Calculated properties

Mg3Sc2Si3O12 in P21/c | r²SCAN | volume per atom: 11.2 Å³/atom
monoclinic La2NbSiN5 in Cc, monoclinic | r²SCAN | heat of formation: -1.54 eV/atom
cubic potassium fluoride in Fm-3m, cubic, gap: G0W0 | the Bethe-Salpeter equation (on r2SCAN's bands, from G0W0's gap) | calculated excitation energy of the lowest bright exciton (using the G0W0 quasiparticle gap): 9.04 eV
tetragonal Mn9O8Cl2 in P-4m2, tetragonal | r2SCAN+U | volumetric mass density: 4.02 g/cc | formation energy ΔE_cp relative to the most competing phases: 34 meV atom⁻¹
orthorhombic Y2Al in Pnma, orthorhombic | r²SCAN | calculated energy band gap: 0.00 eV
monoclinic Nb2VS4 in Pc, monoclinic | r2SCAN+rVV10 | volumetric mass density: 5.01 g/cc | formation energy ΔE_cp relative to the most competing phases: 42 meV atom⁻¹ | cohesive energy (E_coh): 5.74 eV/atom
triclinic HP2O2F3 in P-1, triclinic | r2SCAN+D4 | volumetric mass density: 2.13 g/cc | formation energy ΔE_cp relative to the most competing phases: 77 meV atom⁻¹
triclinic ordered W0.25Mo0.75O2 in P1, triclinic | r²SCAN | volumetric mass density: 7.59 g/cc | formation energy ΔE_cp relative to the most competing phases: 40 meV atom⁻¹ | cohesive energy (E_coh): 6.04 eV/atom | density of states at the Fermi energy: 0.22 per eV per atom
tetragonal technetium tetrafluoride in I-42m, tetragonal | r²SCAN | volume per atom: 14.7 Å³/atom
monoclinic Ca2CdCl6 in C2/c, monoclinic | r2SCAN+rVV10 | magnetic moment per atom: 0.00 Bohr magnetons per atom
orthorhombic LaAuO3 in Ama2, orthorhombic | HSE | calculated E_g (direct): 3.57 eV | volumetric mass density: 8.45 g/cc | formation energy ΔE_cp relative to the most competing phases: -62 meV atom⁻¹
monoclinic AuNbI6 in C2/m, monoclinic | HSE | calculated E_g (direct): 1.05 eV
tetragonal strontium gadolinium tantalate in I4/m, tetragonal | HSE | magnetic moment per atom: 0.70 Bohr magnetons per atom
hexagonal BaAg2C4 in P6/mmm, hexagonal | HSE | calculated E_g (direct): 1.74 eV
Sn2SiO4 in C2/c | r2SCAN+U | volume per atom: 19.1 Å³/atom
monoclinic OsPS in P2_1/c, monoclinic | r²SCAN | heat of formation: -0.46 eV/atom
cubic cesium sodium yttrium fluoride in Fm-3m, cubic | GGA-PBE | shear modulus G: 16.1 GPa | E-modulus: 41 GPa
CsTiTaO5 in C2/m | r²SCAN | heat of formation: -3.05 eV/atom
trigonal Li3Mn2ZnAs3 in P3m1, trigonal | r2SCAN+rVV10 | magnetic moment per atom: 0.00 Bohr magnetons per atom
orthorhombic YAg4Si2 in Cmmm, orthorhombic | r²SCAN | bulk modulus K: 104 GPa
Cr2VS4 in C2/m | r²SCAN | heat of formation: -1.14 eV/atom
rhombohedral titanium(IV) pyrophosphate in R-3, rhombohedral | r2SCAN+rVV10 | volumetric mass density: 2.74 g/cc | formation energy ΔE_cp relative to the most competing phases: 23 meV atom⁻¹ | cohesive energy (E_coh): 5.90 eV/atom [lab value: TiP2O7 (cubic, Pa-3): density 3.106 g/cm³ (x-ray data)]
GaAlO3 in R-3 | derived from r2SCAN and from AFQMC on cohesion (with the RPA's size correction) | volume-normalised AFQMC cohesive energy: 0.628 eV/Å³
cubic Ba2MnUO6 in Fm-3m, cubic | r²SCAN | heat of formation: -3.12 eV/atom
tetragonal Pt4AlSi in P4/nmm, tetragonal | the RPA on formation and cohesion (on PBEsol's orbitals) | ΔE_f^RPA: -0.74 eV/atom
K2NiP2 in Cmcm | GGA-PBE | calculated E_g (direct): 0.61 eV
CuCrO2 in P63/mmc | r²SCAN | bulk modulus K: 173 GPa [lab value: CuCrO2 (delafossite, R-3m): bulk modulus 156 GPa (powder, 298 K, 3rd-order Birch-Murnaghan fit, high-pressure XRD)]
Fe2SeS in P-6m2 | r²SCAN | magnetic moment per atom: 0.00 Bohr magnetons per atom
trigonal Sr3CoO5 in P-3, trigonal | r2SCAN+U | volumetric mass density: 4.76 g/cc | formation energy ΔE_cp relative to the most competing phases: 10 meV atom⁻¹
monoclinic K2Ba(O2)2 in C2/m, monoclinic | r²SCAN | first-step weight loss due to O2 release: 5.7 %
hexagonal V6Ge2C in P-62m, hexagonal | r²SCAN | bulk modulus K: 195 GPa
tetragonal CsFeOSe in P4_1, tetragonal | r²SCAN | volumetric mass density: 4.51 g/cc | formation energy ΔE_cp relative to the most competing phases: 40 meV atom⁻¹ | cohesive energy (E_coh): 4.03 eV/atom